Calculated properties

r2SCAN+rVV10 predicts that TiCl4 adsorbed on bare Nb(110) (coverage 0.81 per nm², intact) has a shortest bond length between an Ti atom of the adsorbate and an Nb atom of the surface of 2.60 Å, a shortest bond length between an Cl atom of the adsorbate and an Nb atom of the surface of 2.67 Å and a largest change in Ti–Cl bond distance upon adsorption of 0.302 Å.